DFT results

When aqueous [Mg(OH)2(H2O)4] (distorted octahedral, singlet) is calculated with B3LYP-D4/C-PCM with no outer waters, the Mg–OH bond length is 1.993 Å, the min. Mg–water bond length is 2.139 Å and the longest Mg–OH2 bond length is 2.223 Å.